First-principles data

| Compound | Symmetry | System | Functional | Result |
|---|---|---|---|---|
| PdAl(111) surface | P2$_1$3, cubic | half a layer of Al termination above Pd and, on the other side, half a layer of Al termination above 3 Pd | r²SCAN | mean surface energy γ 1.83 J/m2; directionally averaged mean tensile surface stress f 1.0 N/m |
| Cu$_2$NiMn$_3$O$_8$ | R$\bar{3}$m, rhombohedral | - | r²SCAN | volume per atom 10.0 Å3/atom |